DFT results

r2SCAN meta-GGA predicts that the (100) CoGaGe surface (space group P4/nmm) (7.8 Å film) has a near-Fermi-level density of states (DOS, window half-width ≈ 0.2 eV) of 0.552 states/eV per atom and a largest local magnetic moment (spin contribution) of 0.111 μ_B. HSE06 hybrid DFT predicts that the (110) NiAl4 surface (space group I4/mmm) (5.9 Å film) (remark: doubtful) has a near-Fermi-level density of states (DOS, window half-width ≈ 0.2 eV) of 0.379 states/eV per atom. mTASK predicts that the (110) HfTiAg2 surface (space group P4mm) (9.4 Å film) has a near-Fermi-level density of states (DOS, window half-width ≈ 0.2 eV) of 0.663 states/eV per atom. r²SCAN+rVV10 gives Ti4Ni2P3 (space group Amm2) a near-Fermi-level density of states (DOS, window half-width ≈ 0.2 eV) of 0.509 states/eV per atom. r2SCAN meta-GGA predicts that the (100) TiNi4Cu3 surface (space group I4/mmm) (9.1 Å film) has a near-Fermi-level density of states (DOS, window half-width ≈ 0.2 eV) of 0.615 states/eV per atom. HSE06 hybrid DFT gives the (100) ScZrSi surface (space group P4/nmm) (4.0 Å film) a near-Fermi-level density of states (DOS, window half-width ≈ 0.2 eV) of 1.266 states/eV per atom. HISS gives a thin film exposing the (110) face of Sr2Au2Bi (about 14 Å thick (on the ordered crystal's own axes), with La for the outermost Sr) a near-Fermi-level density of states (DOS, window half-width ≈ 0.2 eV) of 0.364 states/eV per atom. rVV10 predicts that PdZrAs2 (space group P4/nmm) has a near-Fermi-level density of states (DOS, window half-width ≈ 0.2 eV) of 0.587 states/eV per atom. DFT (PBEsol) gives the (100) Ca2Pd2Cu surface (space group Fdd2) (9.6 Å film) a near-Fermi-level density of states (DOS, window half-width ≈ 0.2 eV) of 0.371 states/eV per atom. BEEF-vdW gives HfTi3Bi2P2 (space group P3m1) a near-Fermi-level density of states (DOS, window half-width ≈ 0.2 eV) of 0.396 states/eV per atom. HSE06 hybrid DFT gives Zr3Ir2RhAl3 (space group P-62m) a near-Fermi-level density of states (DOS, window half-width ≈ 0.2 eV) of 0.450 states/eV per atom. MS1 predicts that Pd5Ag (space group P4/mmm) has a near-Fermi-level density of states (DOS, window half-width ≈ 0.2 eV) of 1.526 states/eV per atom. r²SCAN+rVV10+SOC predicts that the (001) Ru5AuGa6 surface (space group Immm) (12.7 Å film) has a near-Fermi-level density of states (DOS, window half-width ≈ 0.2 eV) of 0.612 states/eV per atom. BEEF-vdW predicts that a thin film exposing the (100) face of YPd2Ga (about 7 Å thick, with Si for the outermost Ga) (remark: doubtful: the average over energy may be far from the value at the Fermi level itself, and can even change the other way) has a near-Fermi-level density of states (DOS, window half-width ≈ 0.2 eV) of 0.714 states/eV per atom. r2SCAN meta-GGA gives Cr2Fe5 (space group I4/mmm) a near-Fermi-level density of states (DOS, window half-width ≈ 0.2 eV) of 0.685 states/eV per atom, a spin polarization near E_F of 19.58 % and a largest local magnetic moment (spin contribution) of 2.734 μ_B. DFT-LDA gives the (110) surface of MgIr4 (space group I4/m) (12.9 Å film) a near-Fermi-level density of states (DOS, window half-width ≈ 0.2 eV) of 0.858 states/eV per atom. DFT (PBEsol) predicts that the (010) surface of MgY3Ir2RhZn2 (space group Amm2) (6.2 Å film) has a near-Fermi-level density of states (DOS, window half-width ≈ 0.2 eV) of 0.579 states/eV per atom. DFT-LDA gives the (101) surface of U2BiN2 (space group I4/mmm) (11.0 Å film) a near-Fermi-level density of states (DOS, window half-width ≈ 0.2 eV) of 2.032 states/eV per atom, a spin polarization near E_F of 94.67 % and a largest local magnetic moment (spin contribution) of 1.261 μ_B. optB88-vdW predicts that the (100) TiAl3N4 surface (space group I4/mmm) (4.1 Å film) has a near-Fermi-level density of states (DOS, window half-width ≈ 0.2 eV) of 0.638 states/eV per atom. optB88-vdW gives Ta3Mo4 (space group I4/mmm) a near-Fermi-level density of states (DOS, window half-width ≈ 0.2 eV) of 0.536 states/eV per atom. DFT (PBEsol) predicts that the (100) MnCu4S5 surface (space group I-4) (16.2 Å film) has a near-Fermi-level density of states (DOS, window half-width ≈ 0.2 eV) of 0.421 states/eV per atom, a spin polarization near E_F of 42.87 % and a largest local magnetic moment (spin contribution) of 1.691 μ_B. r2SCAN meta-GGA predicts that the (100) NpNi2Ge2 surface (space group I4/mmm) (4.0 Å film) (remark: not the ground state) has a near-Fermi-level density of states (DOS, window half-width ≈ 0.2 eV) of 0.702 states/eV per atom, a spin polarization near E_F of 6.74 % and a largest local magnetic moment (spin contribution) of 3.944 μ_B. rev-vdW-DF2 predicts that CaPtP (space group P63/mmc) has a near-Fermi-level density of states (DOS, window half-width ≈ 0.2 eV) of 0.485 states/eV per atom. vdW-DF3-opt1 gives the (110) MgRh2In surface (space group Fm-3m) (6.6 Å film) (remark: doubtful) a near-Fermi-level density of states (DOS, window half-width ≈ 0.2 eV) of 0.686 states/eV per atom. WC predicts that the (010) Pt5NiGe3 surface (space group Amm2) (17.3 Å film) has a near-Fermi-level density of states (DOS, window half-width ≈ 0.2 eV) of 0.291 states/eV per atom. mBEEF gives the (110) surface of TaRu3Al2 (space group P4/mmm) (8.7 Å film) (remark: doubtful) a near-Fermi-level density of states (DOS, window half-width ≈ 0.2 eV) of 0.660 states/eV per atom. MVS predicts that the (11-20) surface of Cu4GaTe5 (space group R3m) (8.3 Å film) has a near-Fermi-level density of states (DOS, window half-width ≈ 0.2 eV) of 0.473 states/eV per atom. WC predicts that a thin film exposing the (001) face of TiPdP (about 11 Å thick (on the ordered crystal's own axes), with Zr for the outermost Ti) has a near-Fermi-level density of states (DOS, window half-width ≈ 0.2 eV) of 0.738 states/eV per atom. r²SCAN+SOC predicts that Au3Zn (space group P-6m2) has a near-Fermi-level density of states (DOS, window half-width ≈ 0.2 eV) of 0.302 states/eV per atom and a mean Fermi velocity ⟨v_F⟩ of 9.597 10⁵ m/s. HSE06 hybrid DFT predicts that the (11-20) Zr2TaSiC4 surface (space group P3m1) (8.5 Å film) has a near-Fermi-level density of states (DOS, window half-width ≈ 0.2 eV) of 0.219 states/eV per atom. r2SCAN meta-GGA predicts that Co5Ni (space group P-62m) has a near-Fermi-level density of states (DOS, window half-width ≈ 0.2 eV) of 0.795 states/eV per atom, a spin polarization near E_F of -66.69 % and a largest local magnetic moment (spin contribution) of 1.868 μ_B. WC gives the (101) TiAu2 surface (space group I4/mmm) (15.8 Å film) a near-Fermi-level density of states (DOS, window half-width ≈ 0.2 eV) of 0.857 states/eV per atom, a spin polarization near E_F of 19.53 % and a largest local magnetic moment (spin contribution) of 0.345 μ_B.